Calculations on the Lu–F complex (Lu_Hf–F_O) in m-hafnia (charge +1, spin 1/2, on the O site with 3 Hf at a mean 2.08 Å, about C1 symmetry, nucleus: Hf with 7 O at 2.04 to 2.24 Å, 2.15 Å from the atom with the most spin) with DD-PBE0 on HSE06 geometries yield an integrated spin magnetization in the atom's Voronoi volume of -0.012 electrons. With PBEsol on HSE06 geometries, we obtain for C on Si's site next to Mg on Si's site in 4H-SiC [P63mc] (4H polytype, charge +1, spin 3/2, on the hexagonal site of Si and the quasi-cubic site of Si, about Cs symmetry, nucleus: Si with 4 C at 1.85 to 1.89 Å, 4.48 Å from the atom with the most spin, mean of 2 alike) an integrated spin magnetization in the atom's Voronoi volume of 0.010 electrons.